{"compound": "amorphous Ga-Zn-O with Ga:Zn = 5:1", "system": "O atom (bonded to 2 Ga and 1 Zn; 3.04 Å from the defect) at an O vacancy holding two H (charge +2; as one H on metal and a hydroxyl; the missing O was bonded to 3 Ga; nearest metals Ga at 1.8 Å, Ga at 2.0 Å, Ga at 2.2 Å, Ga at 3.1 Å and Zn at 3.6 Å)", "method": "HSE06 on r²SCAN geometries", "remark": "such values missed their lab check; a learned potential made the glass", "¹⁷O quadrupolar coupling constant C_Q [MHz]": 6.24}
{"compound": "amorphous In-Zn-O with In:Zn = 5:1", "system": "O atom (bonded to 3 In and 1 Zn; 3.98 Å from the defect) at interstitial H (charge +1; as a hydroxyl; nearest metals Zn at 2.5 Å, In at 2.6 Å, In at 2.6 Å, In at 3.0 Å and Zn at 3.2 Å)", "method": "r²SCAN", "remark": "such values missed their lab check; a learned potential made the glass", "¹⁷O quadrupolar coupling constant C_Q [MHz]": -2.06, "EFG asymmetry parameter η": 0.43}
{"compound": "amorphous In-Ga-O with In:Ga = 1:5", "system": "O atom (of a hydroxyl; neighbours Ga at 1.92 Å (which has 4 O), In at 2.24 Å (5 O); H at 0.996 Å; 1.0 Å from the defect) at interstitial H (charge -1; as a hydroxyl; nearest metals Ga at 2.6 Å, In at 2.7 Å, Ga at 2.8 Å, Ga at 2.9 Å and Ga at 3.2 Å)", "method": "r²SCAN", "remark": "such values missed their lab check; a learned potential made the glass; metals trap two of the electrons, and in HSE06 such forms are almost never as stable as charge +1; includes a lasting rearrangement of the glass", "¹⁷O quadrupolar coupling constant C_Q [MHz]": 6.78, "EFG asymmetry parameter η": 0.30}
{"compound": "amorphous Ga2O3", "system": "O atom (bonded to 3 Ga at 1.83 to 2.03 Å), defect-free, quenched sample 5", "method": "LAK on r²SCAN geometries", "remark": "such values missed their lab check; a learned potential made the glass", "¹⁷O quadrupolar coupling constant C_Q [MHz]": 4.50}
{"compound": "In-Ga-Zn oxide (amorphous, 3:1:1 metal atomic ratio)", "system": "O atom (bonded to 4 In; 2.93 Å from the defect) at an O vacancy with one H 2.1 Å away (charge -1; as H on metal; the missing O was bonded to 1 In and 3 Zn; the metals nearest to the vacant site are Zn at 1.6 Å, Zn at 1.9 Å, In at 2.0 Å, Zn at 2.7 Å and Zn at 3.3 Å)", "method": "r²SCAN", "remark": "such values missed their lab check; a learned potential made the glass; it may ionize in a larger cell; metals trap two of the electrons, and in HSE06 such forms are almost never as stable as charge +1", "¹⁷O quadrupolar coupling constant C_Q [MHz]": 1.85, "EFG asymmetry parameter η": 0.82}
{"compound": "In-Ga-Zn oxide (amorphous, 1:1:4 metal atomic ratio)", "system": "O atom (bonded to 2 Ga and 1 Zn; 2.80 Å from the defect) at an O vacancy holding one H (charge +1; as H on metal; the missing O was bonded to 2 Ga and 2 Zn; nearest metals Ga at 1.8 Å, Ga at 1.9 Å, Zn at 2.5 Å, Zn at 2.7 Å and Zn at 3.3 Å)", "method": "HSE06 on r²SCAN geometries", "remark": "such values missed their lab check; a learned potential made the glass; includes a lasting rearrangement of the glass", "¹⁷O quadrupolar coupling constant C_Q [MHz]": 6.03}
{"compound": "amorphous In-Ga-O with In:Ga = 2:1", "system": "O atom (bonded to 3 In and 1 Ga; 3.51 Å from the defect) at interstitial H (charge +1; as a hydroxyl; nearest metals In at 2.5 Å, In at 2.5 Å, In at 2.6 Å, In at 2.9 Å and Ga at 3.0 Å)", "method": "r²SCAN", "remark": "such values missed their lab check; a learned potential made the glass", "¹⁷O quadrupolar coupling constant C_Q [MHz]": 3.49, "EFG asymmetry parameter η": 0.61}
{"compound": "amorphous In-Ga-Zn oxide (In:Ga:Zn = 1:1:2)", "system": "O atom (bonded to 1 In, 1 Ga and 2 Zn; 2.68 Å from the defect) at an O vacancy (charge +2; the missing O was bonded to 1 In, 1 Ga and 1 Zn; nearest metals In at 2.2 Å, Ga at 2.3 Å, Zn at 2.4 Å, Zn at 3.2 Å and Zn at 3.3 Å)", "method": "r²SCAN", "remark": "such values missed their lab check; a learned potential made the glass", "¹⁷O quadrupolar coupling constant C_Q [MHz]": -2.51, "EFG asymmetry parameter η": 0.81}
{"compound": "In-Ga-Zn oxide (amorphous, 1:3:6 metal atomic ratio)", "system": "O atom (bonded to 2 Ga and 1 Zn; to 2 Ga and 2 Zn without the defect; 3.16 Å from the defect) at an O vacancy with one H 2.5 Å away (charge -1; as H on metal; the missing O was bonded to 1 Ga and 2 Zn; the metals nearest to the vacant site are Zn at 1.3 Å, Ga at 1.7 Å, Ga at 2.8 Å, Zn at 2.9 Å and Zn at 3.4 Å)", "method": "LAK on r²SCAN geometries", "remark": "such values missed their lab check; a learned potential made the glass; metals trap two of the electrons, and in HSE06 such forms are almost never as stable as charge +1", "¹⁷O quadrupolar coupling constant C_Q [MHz]": 3.21}
{"compound": "In-Ga-Zn oxide (amorphous, 4:1:1 metal atomic ratio)", "system": "O atom (bonded to 4 In; 2.86 Å from the defect) at an O vacancy (charge +2; the missing O was bonded to 2 In and 1 Zn; nearest metals Zn at 1.9 Å, In at 1.9 Å, In at 2.3 Å, In at 3.1 Å and In at 3.2 Å)", "method": "LAK on r²SCAN geometries", "remark": "such values missed their lab check; a learned potential made the glass", "¹⁷O quadrupolar coupling constant C_Q [MHz]": 2.06}
{"compound": "amorphous In-Zn-O with In:Zn = 2:1", "system": "O atom (bonded to 2 In and 1 Zn; 2.55 Å from the defect) at an O vacancy holding two H (charge 0; as two H on metals; the missing O was bonded to 3 In and 1 Zn; nearest metals In at 2.0 Å, In at 2.1 Å, In at 2.4 Å, Zn at 2.7 Å and In at 3.3 Å)", "method": "LAK on r²SCAN geometries", "remark": "such values missed their lab check; a learned potential made the glass", "¹⁷O quadrupolar coupling constant C_Q [MHz]": 4.96}
{"compound": "In-Ga-Zn oxide (amorphous, 2:1:3 metal atomic ratio)", "system": "O atom (bonded to 1 In and 2 Zn at 1.92 to 2.13 Å), defect-free, quenched sample 6", "method": "LAK on r²SCAN geometries", "remark": "such values missed their lab check; a learned potential made the glass", "¹⁷O quadrupolar coupling constant C_Q [MHz]": -1.47}
{"compound": "amorphous In-Ga-Zn oxide (In:Ga:Zn = 3:2:1)", "system": "O atom (bonded to 3 In; 3.19 Å from the defect) at an O vacancy (charge +2; the missing O was bonded to 1 In and 2 Ga; nearest metals Ga at 1.9 Å, Ga at 2.1 Å, In at 2.1 Å, In at 3.3 Å and Ga at 3.5 Å)", "method": "LAK on r²SCAN geometries", "remark": "such values missed their lab check; a learned potential made the glass; includes a lasting rearrangement of the glass", "¹⁷O quadrupolar coupling constant C_Q [MHz]": 4.48}
{"compound": "In-Ga-Zn oxide (amorphous, 1:2:1 metal atomic ratio)", "system": "O atom (bonded to 1 In, 2 Ga and 1 Zn; 2.83 Å from the defect) at interstitial H (charge -1; as H on metal; nearest metals Ga at 1.5 Å, Zn at 2.3 Å, Ga at 3.1 Å, Ga at 3.2 Å and Ga at 3.2 Å)", "method": "r²SCAN", "remark": "such values missed their lab check; a learned potential made the glass; usually not the lowest form at this charge; the sign means little, as η is near 1", "¹⁷O quadrupolar coupling constant C_Q [MHz]": 1.41, "EFG asymmetry parameter η": 0.91}
{"compound": "amorphous Ga-Zn-O with Ga:Zn = 1:2", "system": "O atom (bonded to 1 Ga and 2 Zn; 2.90 Å from the defect) at an O vacancy (charge 0; the missing O was bonded to 1 Ga and 2 Zn; nearest metals Zn at 1.3 Å, Ga at 1.6 Å, Zn at 1.7 Å, Zn at 3.4 Å and Ga at 3.5 Å)", "method": "r²SCAN", "remark": "such values missed their lab check; a learned potential made the glass", "¹⁷O quadrupolar coupling constant C_Q [MHz]": -3.33, "EFG asymmetry parameter η": 0.86}
{"compound": "In-Ga-Zn oxide (amorphous, 2:1:2 metal atomic ratio)", "system": "O atom (bonded to 1 In, 1 Ga and 2 Zn at 1.94 to 2.15 Å), defect-free, quenched sample 7", "method": "LAK on r²SCAN geometries", "remark": "such values missed their lab check; a learned potential made the glass", "¹⁷O quadrupolar coupling constant C_Q [MHz]": 3.08}